First-principles data

According to r2SCAN on HSE06 geometries, F(O)-Va(Zn) in ZnO (charge +1, spin 1, about Cs symmetry, nucleus: Zn with 4 O at 1.94 to 2.01 Å, 2.01 Å from the atom with the most spin, mean of 2 alike, the lower in isotropic coupling's size of 2 such) has an eQV_zz/h (⁶⁷Zn) of 11.5 MHz and a N↑ − N↓ in the atom's Voronoi cell of 0.016 electrons.